Computed values

## Ba₃In₄La (104) in P4/mmm, no. 123
GGA-PBEsol results
work function: 2.98 eV

## AlEr₄S₂ (012) in Cmcm, no. 63
r²SCAN results
work function: 3.63 eV

## Ca4In2N in I41/amd, (105) surface
r²SCAN results
work function: 2.76 eV

## CaAu2Si in P21/c, (011) surface
r²SCAN results
work function: 3.86 eV

## Dy₂PdTb (010) in Pnma, no. 62
GGA-PBEsol results
work function: 2.90 eV

## CoFeMn₂ (210) in F4̄3m, no. 216
r²SCAN results
work function: 4.08 eV

## PbGe7 in P-43m, (310) surface
LDA results
work function: 4.39 eV

## BReW (100) in Fmmm, no. 69
r²SCAN results
work function: 5.11 eV

## AuSbTi₆ (211) in Pm3̄, no. 200
r²SCAN results
work function: 3.68 eV

## Zr2Co2In in P4/mbm, (111) surface
r²SCAN results
work function: 3.83 eV

## Fe₂Ni₃ (311̄) in C2/m, no. 12
r²SCAN results
work function: 4.91 eV

## C₂SiZr₄ (0001) in P6₃/mmc, no. 194
r²SCAN results
work function: 4.49 eV